1. amorphous 5:1:3 indium-gallium-zinc oxide, O atom (bonded to 2 In and 1 Ga; 3.39 Å from the defect) at an O vacancy holding two H (charge +2; as one H on metal and a hydroxyl; the missing O was bonded to 3 In and 1 Zn; nearest metals In at 2.0 Å, In at 2.5 Å, In at 2.6 Å, Zn at 2.6 Å and In at 3.6 Å): LAK on r2SCAN geometries (remark: such values missed their lab check; a learned potential made the glass) ¹⁷O quadrupolar coupling constant C_Q 4.40 MHz
2. amorphous InGaZnO4 generated with a cooling rate of 270 K/ps, O atom (bonded to 1 In, 1 Ga and 1 Zn at 1.83 to 2.09 Å), defect-free quenched configuration #8: LAK on r2SCAN geometries (remark: such values missed their lab check; a learned potential made the glass) ¹⁷O quadrupolar coupling constant C_Q 4.74 MHz
3. amorphous 3:1:2 indium-gallium-zinc oxide, O atom (bonded to 2 In, 1 Ga and 1 Zn at 1.98 to 2.26 Å), defect-free quenched configuration #6: r²SCAN (remark: such values missed their lab check; a learned potential made the glass; the sign means little, as η is near 1) ¹⁷O quadrupolar coupling constant C_Q -1.05 MHz, asymmetry parameter η of the electric field gradient tensor 0.92
4. amorphous 2:2:1 indium-gallium-zinc oxide, O atom (bonded to 3 Ga at 1.88 to 1.91 Å), defect-free quenched configuration #1: LAK on r2SCAN geometries (remark: such values missed their lab check; a learned potential made the glass) ¹⁷O quadrupolar coupling constant C_Q 5.45 MHz
5. amorphous 1:3:6 indium-gallium-zinc oxide, O atom (bonded to 1 In and 3 Zn; 3.94 Å from the defect) at interstitial H (charge +1; as a hydroxyl; nearest metals Zn at 2.4 Å, Zn at 2.5 Å, Zn at 2.5 Å, Zn at 2.6 Å and Ga at 2.8 Å): LAK on r2SCAN geometries (remark: such values missed their lab check; a learned potential made the glass) ¹⁷O quadrupolar coupling constant C_Q -3.33 MHz
6. amorphous 1:4:1 indium-gallium-zinc oxide, O atom (bonded to 2 Ga and 1 Zn; 2.65 Å from the defect) at an O vacancy (charge 0; the missing O was bonded to 1 In and 1 Ga; nearest metals Ga at 1.6 Å, In at 1.7 Å, Ga at 2.8 Å, Zn at 3.0 Å and Ga at 3.7 Å): HSE06 on r2SCAN geometries (remark: such values missed their lab check; a learned potential made the glass) ¹⁷O quadrupolar coupling constant C_Q 5.12 MHz
7. amorphous 1:1:2 indium-gallium-zinc oxide, O atom (bonded to 2 Ga and 1 Zn at 1.83 to 1.93 Å), defect-free quenched configuration #5: HSE06 on r2SCAN geometries (remark: such values missed their lab check; a learned potential made the glass) ¹⁷O quadrupolar coupling constant C_Q 4.91 MHz
8. amorphous 2:1:1 indium-gallium-zinc oxide, O atom (bonded to 2 In, 1 Ga and 1 Zn at 1.87 to 2.59 Å), defect-free quenched configuration #7: HSE06 on r2SCAN geometries (remark: such values missed their lab check; a learned potential made the glass) ¹⁷O quadrupolar coupling constant C_Q -2.97 MHz
9. amorphous indium-zinc oxide (2:1 In:Zn), O atom (bonded to 4 Zn; 2.74 Å from the defect) at interstitial H (charge +1; as a hydroxyl; nearest metals In at 2.6 Å, In at 2.6 Å, Zn at 2.7 Å, Zn at 2.8 Å and Zn at 3.0 Å): r²SCAN (remark: such values missed their lab check; a learned potential made the glass; includes a lasting rearrangement of the glass) ¹⁷O quadrupolar coupling constant C_Q -2.73 MHz, asymmetry parameter η of the electric field gradient tensor 0.36
10. amorphous 4:2:3 indium-gallium-zinc oxide, O atom (bonded to 2 In and 1 Ga at 1.87 to 2.09 Å), defect-free quenched configuration #4: r²SCAN (remark: such values missed their lab check; a learned potential made the glass) ¹⁷O quadrupolar coupling constant C_Q 5.03 MHz, asymmetry parameter η of the electric field gradient tensor 0.25
11. In2O3 in the amorphous state, O atom (bonded to 4 In at 2.11 to 2.30 Å) (the lower in coupling of 2 such), defect-free quenched configuration #3: HSE06 on r2SCAN geometries (remark: such values missed their lab check; a learned potential made the glass) ¹⁷O quadrupolar coupling constant C_Q 2.37 MHz
12. amorphous indium-zinc oxide (1:3 In:Zn), O atom (bonded to 1 In and 3 Zn at 1.96 to 2.12 Å), defect-free quenched configuration #4: r²SCAN (remark: such values missed their lab check; a learned potential made the glass) ¹⁷O quadrupolar coupling constant C_Q -2.92 MHz, asymmetry parameter η of the electric field gradient tensor 0.39